Formula & System & Functional & Remark & Stable charge with the Fermi level at the VBM of amorphous Al2O3 [e] & Stable charge with the Fermi level at the CBM of amorphous Al2O3 [e] \\
\hline
an O vacancy near the interface of amorphous Al2O3 on amorphous SiO2 & 1.2 Å into the amorphous Al2O3 from interface 2 & HISS & one site in one model; shallow levels aren't counted; a lower structure may be missing & 2 & -2 \\